Simulation summary

## Na₂CaPbCl₆ (R3, No. 146), S substituting for Cl (SCl) (site 2 of 2), substitution level 1/18
r2SCAN results
cell spin magnetic moment: 1 μ_B
largest single-site spin moment (m_max): 0.765 μ_B

## KNbO3 (P4mm), Co substituting for Nb, 16.7% Co
revM06 results
cell spin magnetic moment: 2 μ_B
largest single-site spin moment (m_max): 1.180 μ_B

## MgV₂O₅ (Cmcm, No. 63), Cd substituting for vanadium (Cd(V)), with 12.5% cadmium
AM05 results
cell spin magnetic moment: 5 μ_B
largest single-site spin moment (m_max): 0.886 μ_B

## α-quartz SiO2 (P3221), Nb substituting for Si, 1 in 9
LDA results
cell spin magnetic moment: 1 μ_B